Computed values

## Ca6AuMg (C2/m, No. 12), (100) slab, 11.8 Å film
PBE results
⟨dNN⟩: 3.000 angstrom
slab thickness between the outermost nuclei: 10.95 angstrom
min. internuclear distance: 2.742 angstrom

## SnSi2CGe2 (P3m1), (11-20) surface, 3.8 Å film
HSE06 results
EA: 4.08 eV